Q: What does r2SCAN give for TiGe₂N₄ (P3̄m1, No. 164) (nonmagnetic calculation)?
A: The heat of formation is -0.62 eV atom⁻¹.

Task: estimate the r2SCAN result for Ca₂Cu₂O₅ (C2/c, No. 15).
Answer: heat of formation -1.84 eV atom⁻¹